Simulation summary

TiW4Se10 (P-3m1) / MGGAC / DOS near EF (about ±0.4 eV): 0.434 states/eV per atom
Rh2Pt2Ni3Al7 (P4/mmm) / r2SCAN+rVV10 / E_form: -0.88 eV atom⁻¹
GeBi2Te4 (R-3m), +2% biaxial strain in the (10-10) plane / rVV10 / calculated Eg (direct): 0.559 eV; vs experiment: unstrained GeBi2Te4 (R-3m): band gap = 0.18 eV
Fe2Co3Ni4 (C2/m) / GGA-PBEsol / E_form: -0.02 eV atom⁻¹